Simulation summary

Ta2RhCo [P4/mmm] was studied in PET-OMat-S (machine-learned potential), where its Hill shear modulus equals 61.68 GPa, its Young's modulus (Voigt–Reuss–Hill average) equals 168.9 GPa, its C11 equals 291.9 GPa, its C12 equals 148.0 GPa, its C13 equals 185.8 GPa and its C33 equals 328.3 GPa.